First-principles data

ordered Mg0.25Zn0.75Se (P-43m), Ar at an interstitial site, an ordered alloy | DD-RSH-CAM | distance from the Ar atom to its nearest neighbour, Mg (charge 0): 2.47 Å